First-principles data

formula, space group, case, method, result
NbPd2Al, No. 123, under an applied pressure of 6 GPa, MACE-MPA-0 (machine-learned potential), lowest Γ-point phonon frequency excluding acoustic modes (imaginary reported as negative) 112.9 1/cm
GaAl2P2N, Imm2, -, PBEsol, "hole effective mass (harmonic mean over directions) 0.315 m₀; arithmetic mean of the Voigt and Reuss shear moduli 55.44 GPa; VRH-averaged elastic modulus E 141.9 GPa; Poisson's ratio νH in the Hill approximation 0.280; hardness (Vickers, empirical estimate) 8.371 GPa"